First-principles data

Compound & Symmetry & Theory & Result \\
\hline
monoclinic SrAg2CuF6 & #14 & r2SCAN shifted to the HSE06 gap & long-wavelength refractive index 1.58; high-frequency relative permittivity 2.51; n at 589 nm 1.60; optical birefringence (λ → ∞) 0.030; refractive-index anisotropy at 589 nm 0.034; V-number 52 \\
monoclinic K2LiNbO4 & #12 & r2SCAN shifted to the HSE06 gap & long-wavelength refractive index 1.70; high-frequency relative permittivity 2.90; n at 589 nm 1.73; optical birefringence (λ → ∞) 0.024; refractive-index anisotropy at 589 nm 0.025; V-number 41 \\
triclinic C8H21NO4S & #2 & r2SCAN+rVV10 shifted to the HSE06 gap & long-wavelength refractive index 1.55; high-frequency relative permittivity 2.41; n at 589 nm 1.56; optical birefringence (λ → ∞) 0.015; refractive-index anisotropy at 589 nm 0.016; V-number 80 \\
monoclinic Ba6BiP3 & #11 & r2SCAN shifted to the HSE06 gap with spin–orbit coupling & long-wavelength refractive index 2.86; high-frequency relative permittivity 8.19; n at 589 nm 3.30; optical birefringence (λ → ∞) 0.064; refractive-index anisotropy at 589 nm 0.340; direct-transition absorption onset at α = 1 × 10⁴ cm⁻¹ 0.90 eV \\